Simulation summary

WC run on Cd₄MgS₅ (#119), neutral Cd interstitial (Cdᵢ), periodic cell with 30 atoms finished: calculated maximum bandgap in the neighbourhood of the Fermi energy = 0.588 eV, calculated energy separation between the highest filled and lowest empty states = 0.000 eV
SevenNet-0 (machine-learned potential) run on AlCo₆Ge (#123), neutral Ge on the Al site (Ge_Al), 32-atom supercell, referenced to the pure elements finished: formation enthalpy = 0.60 eV
r2SCAN meta-GGA run on NiMn2O4 (Imma), neutral O vacancy (next to 3 Mn and 1 Ni), 28-atom cell finished: total magnetization of the cell = 2 Bohr magnetons, largest atomic spin magnetic moment = 4.289 Bohr magnetons
HISS run on SrAu10Zn2 (P-1), neutral Zn interstitial, 26-atom cell finished: near-Fermi-level density of states (DOS, window half-width ≈ 0.4 eV) = 0.234 states/eV per atom
r2SCAN meta-GGA run on In₄CdMgO₈ (#12), Ge replacing In (Ge_In) (6-fold site), 1 of 8 replaced finished: a-axis lattice constant = 10.89 Å, lattice parameter b = 6.392 Å, unit-cell edge length c = 6.318 Å, average nearest-neighbor distance at the 6-coordinate dopant site = 1.953 Å, change in average atomic volume = -1.760 %
WC run on Ga₂AgAsSe₂ (#119), (100) slab, 8.0 Å thin film (remark: doubtful: it includes the strain energy of another functional's geometry) finished: surface energy σ = 0.50 J m⁻²
r2SCAN meta-GGA run on μ-Ni₆Ta₇, (10-11) slab, 12.5 Å thin film finished: calculated band gap E_g = 0.00 eV
GGA-PBEsol run on AgNi₂La₂ (#127), (101) slab, 10.1 Å thin film finished: workfunction = 2.82 eV
GGA-PBEsol run on Zn₂Hg₃Te₅ (#5), Cd replacing Hg (Cd_Hg) (site 2 of 2), 1 of 9 replaced finished: ΔE_sub = -0.46 eV
r2SCAN+SOC run on ZnMgSr₂ (#123), (110) slab, 11.0 Å thin film finished: surface energy σ = 0.54 J m⁻²
r2SCAN+rVV10 run on AlInIr₆ (#123), Co replacing Ir (Co_Ir) (next to 4 In and 8 Ir), 1 of 24 replaced (remark: doubtful: it includes the strain energy of another functional's geometry) finished: ΔE_sub = 0.27 eV
PET-OMAD-S (machine-learned potential) run on AuAg₅Pt₉ (#8) finished: polycrystalline transverse sound velocity = 1.780 km s⁻¹, θ_D from elastic constants = 239.6 K
DFT-LDA run on Sr3HfFeRuO9 (P3m1) finished: magnetization M = 0.27 μ_B/atom
HSE06 hybrid DFT run on TiAgAl5 (Cm) finished: calculated band gap E_g = 0.00 eV
HISS+SOC run on YSc5S6 (C2/m) finished: calculated band gap E_g = 0.00 eV
HSE06 hybrid DFT run on MgC2 (P42/mnm) finished: a-axis lattice constant = 3.926 Å, unit-cell edge length c = 4.944 Å [experimental value: a = 3.92, c = 5.02 Å (tetragonal)]
HSE06 hybrid DFT run on Zn₂PdTi (#216) finished: near-Fermi-level density of states (DOS, window half-width ≈ 0.4 eV) = 0.376 states/eV per atom
r2SCAN+rVV10 run on MoMnFeGa (F-43m), Ge substituting for Ga, 1 in 8 finished: near-Fermi-level density of states (DOS, window half-width ≈ 0.4 eV) = 0.324 states/eV per atom
DFT-LDA run on In₂ZnMg₅ (#12) finished: near-Fermi-level density of states (DOS, window half-width ≈ 0.4 eV) = 0.367 states/eV per atom
HSE06 hybrid DFT run on rhodium (#166), (0001) slab, 19.6 Å thin film (remark: doubtful: it includes the strain energy of another functional's geometry) finished: surface energy σ = 1.98 J m⁻²
r2SCAN0 run on Y₂C₃N₆ (#12), As replacing N (As_N) (site 2 of 3), 16.7% As doping finished: calculated maximum bandgap in the neighbourhood of the Fermi energy = 2.966 eV, calculated energy separation between the highest filled and lowest empty states = 2.966 eV
HSEsol run on Ni₃Rh (#221), (111) slab, 8.2 Å thin film finished: calculated band gap E_g = 0.00 eV
PET-OMAD-S (machine-learned potential) run on RhAl3 (P63/mmc), (11-20) surface, 4.3 Å film finished: surface energy σ = 1.41 J m⁻²
GGA-PBEsol run on Cs2MgSnTe4 (I-42m), (100) surface, 4.5 Å film finished: VBM depth below vacuum = 5.20 eV
DFT-LDA run on AuIrSr₄ (#123), (101) slab, 12.7 Å thin film finished: near-Fermi-level density of states (DOS, window half-width ≈ 0.2 eV) = 0.423 states/eV per atom
HSE06 hybrid DFT run on Al₃Ir (#194), In replacing Al (In_Al) (3-fold site), 16.7% In doping finished: near-Fermi-level density of states (DOS, window half-width ≈ 0.4 eV) = 0.191 states/eV per atom
AM05 run on Mn2Ni4Zn3 (C2/m) finished: calculated band gap E_g = 0.00 eV
r2SCAN meta-GGA run on face-centered cubic platinum, (311) slab, 5.9 Å thin film finished: mean nearest-neighbour (NN) spacing = 2.542 Å, vertical distance between the film's topmost and bottommost nuclei = 3.898 Å, minimum distance between any two atoms = 2.502 Å
GGA-PBEsol run on MnB₂TiO₆ (#148), Al replacing B (Al_B), 25% Al doping finished: total magnetization of the cell = 10 Bohr magnetons, largest atomic spin magnetic moment = 4.231 Bohr magnetons
AM05 run on CuBaN (#131), neutral Ba vacancy defect (Vac_Ba), 24-atom supercell, referenced to the pure elements (remark: doubtful: it includes the strain energy of another functional's geometry) finished: formation enthalpy = 3.54 eV
HSE06 hybrid DFT run on Ga₂Ni₂Ba (#139), (100) slab, 10.4 Å thin film finished: near-Fermi-level density of states (DOS, window half-width ≈ 0.2 eV) = 0.491 states/eV per atom
HSE06 hybrid DFT run on Rh₄Ir₅ (#139), (001) slab, 3.8 Å thin film finished: workfunction = 5.41 eV